DFT results

crystal	case	method	remark	Bader effective charge of rhodium in the ground state [e]	Bader atomic charge q(Rh) in the core-hole final state, hole charge counted [e]	difference between the highest and lowest initial-state Rh 3d5/2 shifts of like atoms [eV]
bare Rh(111)	surface Rh atom (bonded to H and 9 Rh; level with the adsorbate-free surface's top heavy atom; one of 3 alike) beside reacted HBr (split into Br (on Rh) and H (on Rh)), coverage 1.01 per nm²	r2SCAN on r2SCAN+rVV10 geometries	other products may be lower	-0.01	-0.12	0.10